At the r²SCAN+rVV10 level, L12 TiCo3 (space group #221) (-3.6% biaxial strain in the (111) plane) (remark: doubtful) shows a magnetic moment of 0.68 μB/atom.